Calculated properties

MACE-MPA-0 (machine-learned potential) run on Ga3Al3P4As2 [Cm], 1 + 1 superlattice finished: S-wave velocity of the polycrystalline material = 3.345 km/s, Debye temperature from elastic wave velocities = 397.9 K